Within r2SCAN ΔSCF, a C$_\text{As}$-H$_\text{i}$ pair in zincblende AlAs (space group No. 216) (charge -2, atom: Al with 1 H at 1.79 Å, 1 C at 2.02 Å, 3 As at 2.53 to 2.74 Å and 1 Al at 2.79 Å, 1.8 Å from the defect) (remark: such values missed their lab check, which had only other elements; one k-point can split like atoms by about 0.3 eV) is found to have an Al 2p core-level shift relative to the perfect crystal of -0.83 eV, an initial-state term of ΔE$_B$(Al 2p) (defective minus perfect crystal) of -0.95 eV and a ΔE$_B$(Al 2p) due to final-state effects (vs. the pristine host) of 0.12 eV. Within HSE06 ΔSCF on r2SCAN geometries, an Al$_\text{Ga}$-Mg$_\text{Ga}$ pair in beta-Ga$_2$O$_3$ (space group No. 12) (charge -1, on the Ga site with 6 O at 1.94 to 2.08 Å, atom: Al with 6 O at 1.83 to 2.04 Å, part of the defect) (remark: such values missed their lab check, which had only other elements) is found to have an Al 2p core-level shift with respect to Al_Ga in the 0 charge state of -0.53 eV. Within r2SCAN ΔSCF, an Al atom (bonded to 3 O at 1.82 to 1.86 Å and 3 Mo at 2.78 to 3.00 Å; 2.3 Å into the amorphous Al2O3 from the electrode's outer plane) in a stack of Mo/a-Al$_2$O$_3$/Mo junction with (110)-oriented electrodes (remark: atoms' shifts narrowly missed their lab check; one small model of the interface; the stack has a lower, rebuilt form; the shift's zero is unsure by a few tenths of an eV; the frozen core made Al's shifts 12% off in test molecules) is found to have an Al 2p peak shift toward higher binding energy from the average position in a-Al$_2$O$_3$ at 3 to 5.5 Å from the metal surface of -1.24 eV. Within PBEsol ΔSCF on r2SCAN geometries, Ga on Al's site next to S on N's site in wurtzite AlN (space group P63mc) (charge +1, atom: Al with 3 N at 1.85 Å and 1 S at 2.26 Å, 2.3 Å from the defect) (remark: such values missed their lab check, which had only other elements) is found to have an Al 2p core-level shift relative to the perfect crystal of 0.65 eV. An Al atom (bonded to 3 O at 1.77 to 1.79 Å and 1 N at 1.78 Å; bonded to the added N; 5.1 Å into the amorphous Al2O3 from the interface) at an O vacancy with added N (charge -1; 5.3 Å into the amorphous Al2O3 from the interface) in a stack of non-crystalline Al$_2$O$_3$ layer over a non-crystalline InGaZn$_4$O$_7$ underlayer was studied in PBEsol ΔSCF on HSE06 geometries (remark: atoms' shifts narrowly missed their lab check; one small model of the interface; the frozen core made Al's shifts 12% off in test molecules), where its ΔE$_B$(Al 2p) relative to the same atom in the defect-free system equals -1.22 eV, its initial-state contribution to the Al 2p core-level shift relative to the same atom without the defect equals -1.10 eV and its final-state contribution to the Al 2p core-level shift relative to the same atom without the defect equals -0.12 eV. An Al atom (bonded to 4 O at 1.87 to 2.08 Å; 1.7 Å from the defect's centre; 5.1 Å into the amorphous Al2O3 from the interface) at an O vacancy (charge 0; 3.5 Å into the amorphous Al2O3 from the interface) in a stack of Al2O3 on Ge(001) was studied in HSE06 ΔSCF (remark: atoms' shifts narrowly missed their lab check; one small model of the interface; the frozen core made Al's shifts 12% off in test molecules), where its Al 2p chemical shift from the average binding energy in the bulk-like region of the amorphous Al$_2$O$_3$ in the absence of the defect equals -0.20 eV. An Al atom (bonded to 3 O at 1.79 to 1.94 Å; 1.6 Å from the defect's centre; 4.1 Å into the amorphous Al2O3 from the interface) at an O vacancy (charge 0; 3.0 Å into the amorphous Al2O3 from the interface) in a stack of non-crystalline ZrO$_2$ layer over a non-crystalline Al$_2$O$_3$ underlayer was studied in PBEsol ΔSCF on HSE06 geometries (remark: atoms' shifts narrowly missed their lab check; one small model of the interface; the frozen core made Al's shifts 12% off in test molecules), where its Al 2p chemical shift from the average binding energy in the bulk-like region of the amorphous Al$_2$O$_3$ in the absence of the defect equals -1.25 eV, its initial-state component of the Al 2p binding-energy shift, referenced to the average peak position inside the pristine a-Al$_2$O$_3$ equals -0.51 eV and its core-hole relaxation contribution to the Al 2p chemical shift vs. the defect-free a-Al$_2$O$_3$ interior average equals -0.74 eV. Within PBEsol ΔSCF on HSE06 geometries, an Al atom (bonded to 5 O at 1.74 to 2.06 Å; 3.5 Å from the defect's centre; 2.1 Å into the amorphous Al2O3 from the interface) at an O vacancy with added S (charge +4; 1.3 Å into the amorphous In3GaZn2O8 from the interface) in a stack of non-crystalline Al$_2$O$_3$ layer over a non-crystalline In$_3$GaZn$_2$O$_8$ underlayer (remark: atoms' shifts narrowly missed their lab check; one small model of the interface; includes a wider rearrangement of the stack; atoms move off their sites; the passivant doesn't stay bonded at the defect; the frozen core made Al's shifts 12% off in test molecules) is found to have a ΔE$_B$(Al 2p) relative to the same atom in the defect-free system of 1.14 eV, an initial-state contribution to the Al 2p core-level shift relative to the same atom without the defect of 1.14 eV and a final-state contribution to the Al 2p core-level shift relative to the same atom without the defect of 0.00 eV.